Compound; Space group; Functional; Result
alpha-strontium hafnium selenide; -; r²SCAN+rVV10; "number of electrons in occupied 5d states per Hf atom 2.6; number of electrons in occupied 4p states per Se atom 4.9; normalized first moment of the occupied Se 4p projected density of states about the VBM -2.68 eV"
NbTcSi; P-62m, No. 189; r²SCAN; "EFG Vzz (Nb) 6.67 ×10²¹ V/m²; asymmetry parameter of the electric field gradient at Nb 0.27; magnitude of CQ(Nb) 51.6 MHz; highest NQR transition frequency for Nb 8.55 MHz; EFG Vzz (Tc) 7.61 ×10²¹ V/m²; asymmetry parameter of the electric field gradient at Tc 0.18"
Sr3Al3Si2; Cmcm; r²SCAN; "absorption cross section per particle volume (C_abs/V) for a small sphere immersed in water, 400 to 700 nm 15 μm²/μm³; absorption cross section per particle volume (C_abs/V) for a small sphere immersed in water, 700 to 1350 nm 6.4 μm²/μm³"
Ti3Cu3O; Fd-3m, No. 227; r²SCAN; "Im ε_inter at ħω = 3 eV 13; Im ε_inter at ħω = 5 eV 8.6"